DFT results

Task: estimate the RPBE-D3//r2SCAN+rVV10 result for CHF3 on mono-Cl-terminated Si(100)-(2×1), both dimer atoms carrying one Cl each (adsorbed without dissociation, 0.85/nm²) (remark: not checked against measurements).
Answer: energy of adsorption, negative when adsorption is favorable -0.13 eV

Q: What does ωB97M-V//r2SCAN+rVV10 give for atomic H adsorbed on fluorinated α-Al2O3(1-102), with 8.2 terminal F and 8.2 bridging F per nm² (adsorbate density 0.82 nm^-2) (remark: not checked against measurements; the surface is metastable, as it has a lower form)?
A: The energy of adsorption, negative when adsorption is favorable is 0.04 eV and the E_ads (vs. ½ H2) is 2.39 eV.

Task: estimate the rev-vdW-DF2//r2SCAN+rVV10 result for atomic Cl adsorbed on Ge(100)-(2×1), with one OH and one H on each dimer, and every OH on the same side of the row (coverage 0.78 per nm²) (remark: not checked against measurements; a self-trapped state could be lower; the gap nearly closes, so it's sensitive to the cell and method).
Answer: energy of adsorption, negative when adsorption is favorable -2.29 eV and E_ads (vs. ½ Cl2) -0.87 eV

Q: What does r2SCAN+rVV10 give for AlMe2Cl adsorbed on bare anatase TiO2(101) (coverage 0.86 per nm², intact) (remark: not checked against measurements; counts from the monomer, though the vapour can be largely dimers)?
A: The energy of adsorption, negative when adsorption is favorable is -2.13 eV.

Q: What does RPBE-D3//r2SCAN+rVV10 give for PH3 adsorbed on bare α-quartz SiO2(0001), closed by siloxane bridges (coverage 0.70 per nm², intact) (remark: not checked against measurements)?
A: The energy of adsorption, negative when adsorption is favorable is -0.19 eV.

Task: estimate the vdW-DF2 result for MoCl5/Rh(111), clean surface (adsorbed without dissociation, 1.01/nm²) (remark: the same calculation in r2SCAN+rVV10 missed its lab check; the clean slab may have lower forms).
Answer: energy of adsorption, negative when adsorption is favorable -2.94 eV

Task: estimate the RPBE-D3//r2SCAN+rVV10 result for acetic acid adsorbed on hydroxylated rutile SnO2(110), with 4.7 terminal OH and 4.7 bridging OH per nm² (adsorbed without dissociation, 0.78/nm²) (remark: not checked against measurements; depends on the slab's thickness).
Answer: energy of adsorption, negative when adsorption is favorable -0.55 eV

Q: What does rev-vdW-DF2//r2SCAN+rVV10 give for TaCl5 adsorbed on bare monoclinic HfO2(-111) (coverage 0.76 per nm², intact) (remark: not checked against measurements)?
A: The energy of adsorption, negative when adsorption is favorable is -2.95 eV.

Q: What does RPBE//rev-vdW-DF2 give for AlCl3 adsorbed on Al-terminated θ-CuAl2(001) precovered with 15.7 Al per nm² (1.46 nm² cell) (remark: the same calculation in rev-vdW-DF2 missed its lab check on clean surfaces)?
A: The E_ad (negative = bound) is -0.96 eV and the ΔE_ads relative to the clean surface (positive = weaker adsorption) is 0.17 eV.

Q: What does vdW-DF2 give for trisilylamine adsorbed on bare TiN(100) (adsorbed without dissociation, 0.86/nm²) (remark: the same calculation in r2SCAN+rVV10 missed its lab check; at best metastable, as a reacted form is lower in r2SCAN+rVV10)?
A: The energy of adsorption, negative when adsorption is favorable is -0.71 eV.

Q: What does rev-vdW-DF2 give for Al(C2H5)3(ads) on NiAl(110) (Al/Ni-terminated, precovered with Cp at 3.0 × 10¹⁴ cm⁻²) (in-plane cell area 1.64 nm²) (remark: this method missed its lab check on clean surfaces)?
A: The E_ad (negative = bound) is -0.94 eV.

Task: estimate the RPBE-D3//r2SCAN+rVV10 result for C2H4 adsorbed at the bare (10-10) facet of AlN (adsorbed without dissociation, 1.08/nm²) (remark: not checked against measurements).
Answer: energy of adsorption, negative when adsorption is favorable -1.50 eV

Task: estimate the r2SCAN+rVV10//rev-vdW-DF2 result for the Si-terminated TiSi(210) slab with SiHCl3 adsorbed (bulk axes b < c < a) (remark: the same calculation in rev-vdW-DF2 missed its lab check; some starts fell apart, so it may be short-lived).
Answer: E_ad (negative = bound) -1.39 eV and formation energy referenced to gas-phase HCl, SiH4 and H2 -3.93 eV

Task: estimate the RPBE-D3//r2SCAN+rVV10 result for NH2 on free-standing monolayer MoS2 with 1/16 of the top-layer S atoms removed (adsorbed without dissociation, 0.72/nm²) (remark: not checked against measurements).
Answer: energy of adsorption, negative when adsorption is favorable -2.87 eV

Q: What does rev-vdW-DF2 give for Ru(PhEt)(chd) adsorbed on Ru(0001) precovered with 7.5 NH per nm² (1.59 nm² cell, PhEt: ethylbenzene, chd: 1,3-cyclohexadiene) (remark: this method missed its lab check on clean surfaces)?
A: The E_ad (negative = bound) is -0.98 eV.

Q: What does rev-vdW-DF2//r2SCAN+rVV10 give for SiCl4 adsorbed on bare bixbyite Y2O3(111) (coverage 0.52 per nm², intact) (remark: not checked against measurements; at best metastable, as a reacted form is lower in r2SCAN+rVV10)?
A: The energy of adsorption, negative when adsorption is favorable is -0.64 eV.